r2SCAN with spin–orbit coupling run on Fe3Al [R-3m] finished: spin magnetization = 1.82 T; vs measured: Fe3Al (Fm-3m): saturation magnetisation = 1.1 T (293 K)
r2SCAN with spin–orbit coupling run on VFe₄Pd [F-43m] finished: spin magnetization = 1.23 T
r2SCAN with spin–orbit coupling run on BaEu₂(PO₄)₂ [R-3m] finished: spin magnetization = 0.94 T
r2SCAN with spin–orbit coupling run on MgMnCu₄ [F-43m] finished: spin magnetization = 0.59 T
r2SCAN with spin–orbit coupling run on G-phase Zr₆Co₇Al₁₆ finished: spin magnetization = 0.19 T
r2SCAN with spin–orbit coupling run on Mn5Co24 [I-43m] finished: spin magnetization = 2.20 T
r2SCAN with spin–orbit coupling run on Cr₄ZnGaC₂ [P-6m2] finished: spin magnetization = 0.06 T
r2SCAN with spin–orbit coupling run on Ni₈N [Fm-3m] finished: spin magnetization = 0.46 T